Computed values

Ni₄P₂SbAsS₄ (space group P1)
functional: revTPSS
density of states within about 0.4 eV of the Fermi level: 0.500 states/eV per atom

VTiO₄ (space group Pc)
functional: DFT-PBE
density of states within about 0.4 eV of the Fermi level: 0.339 states/eV per atom
spin polarisation near the Fermi level: 89.48 %
largest spin moment on one atom: 0.743 μB

Si₃C₂Ge (space group P2₁), neutral Va_Ge center, supercell size: 24 atoms
functional: DFT-PBEsol
density of states within about 0.4 eV of the Fermi level: 0.152 states/eV per atom

Ir₃Mo (space group Pm3̄m)
functional: DFT (LDA)
density of states within about 0.4 eV of the Fermi level: 0.774 states/eV per atom

Ni₄AlLiSe₈ (space group I4̄m2), neutral Se_Ni center, supercell size: 28 atoms
functional: DFT-r2SCAN
density of states within about 0.4 eV of the Fermi level: 0.631 states/eV per atom

Sn₂Cu₂La (space group P4/nmm), Sb_Sn center (5-fold site), Sb doping level: 25%
functional: DFT-PBEsol
density of states within about 0.4 eV of the Fermi level: 0.293 states/eV per atom

NbTaP₂ (space group Cm), neutral Taᵢ center, supercell size: 36 atoms
functional: DFT-r2SCAN
density of states within about 0.4 eV of the Fermi level: 0.314 states/eV per atom

MoNbCN (space group P6₃mc), P_C center, 1-in-8 replacement
functional: DFT-PBE
density of states within about 0.4 eV of the Fermi level: 0.299 states/eV per atom